trigonal Ta2Nb3CN4 (space group No. 156) | MACE-MPA-0 (machine-learned potential) | formation energy from the elements -0.88 eV per atom